{"formula": "HCOOH* → HCOO* + H* on Ru(0001) already carrying 4.9 × 10¹⁴ C2H5/cm²", "case": "simulation cell of 1.02 nm² in the surface plane", "xc": "harmonic transition-state theory on RPBE//rev-vdW-DF2", "remark": "the layer has a lower arrangement that the search missed; the search may have missed a lower arrangement of the layer; the reactant is unbound in this method, so this means little", "log10 of the rate constant of the forward reaction in s⁻¹ at 200 °C": 8.7, "log10 of the rate constant of the forward reaction in s⁻¹ at 300 °C": 9.5, "log10 of the rate constant of the forward reaction in s⁻¹ at 400 °C": 10.0}
{"formula": "the reaction RhCl(PF3)2* + Al* → Rh(PF3)2* + AlCl* on Rh(111) precovered with 11.4 Al per nm²", "case": "1.57 nm² cell", "xc": "harmonic transition-state theory on rev-vdW-DF2", "remark": "this method missed its lab check on clean surfaces' barriers; the surface itself rearranges; the layer rearranges into a lower form than its reference; an adsorbed state may be short-lived; it may split as it lands; the layer has a lower arrangement that the search missed; the layer rearranges into a higher form than its reference, and a lower one may exist; the search may have missed a lower arrangement of the layer; no saddle, as the path falls straight to the products; may be too fast, as any rise to the separated fragments isn't counted", "log10 of the forward rate constant in s⁻¹ at 200 °C, per site at unit coverages": 10.8, "log10 of the forward rate constant in s⁻¹ at 300 °C, per site at unit coverages": 11.1, "log10 of the forward rate constant in s⁻¹ at 400 °C, per site at unit coverages": 11.3}
{"formula": "the reaction NH3* → NH2* + H* on Ir(111) precovered with 1.9 hfac per nm²", "case": "1.61 nm² cell, hfac: hexafluoroacetylacetonate", "xc": "harmonic transition-state theory on r²SCAN+rVV10//rev-vdW-DF2", "remark": "the same calculation in rev-vdW-DF2 missed its lab check on clean surfaces' barriers", "log10 of the rate constant of the forward reaction in s⁻¹ at 200 °C": -2.6, "log10 of the rate constant of the forward reaction in s⁻¹ at 300 °C": 0.1, "log10 of the rate constant of the forward reaction in s⁻¹ at 400 °C": 2.1}
{"formula": "reaction MoH2(EtCp)2* → MoH2(cyclo[C(CHCH3)CHCHCHCH])(EtCp)* + H* on Mo(110) precovered with 9.1 NH per nm²", "case": "simulation cell of 1.75 nm² in the surface plane", "xc": "harmonic transition-state theory on r²SCAN+rVV10//rev-vdW-DF2", "remark": "the same calculation in rev-vdW-DF2 missed its lab check on clean surfaces' barriers; the layer rearranges into a higher form than its reference, and a lower one may exist; an adsorbate's ring lies on the surface, and has nearly left its metal; the layer has a lower arrangement that the search missed; may be too fast, as any rise to the separated fragments isn't counted", "log10 of the rate constant of the forward reaction in s⁻¹ at 200 °C": 7.9, "log10 of the rate constant of the forward reaction in s⁻¹ at 300 °C": 8.7, "log10 of the rate constant of the forward reaction in s⁻¹ at 400 °C": 9.2}